Calculated properties

formula & space group & method & ε′(633 nm) & imaginary part of the relative permittivity at 633 nm \\
\hline
Cr1 Fe2 Pt1 & I4/mmm & DFT (r2SCAN) & 3.9 & 31 \\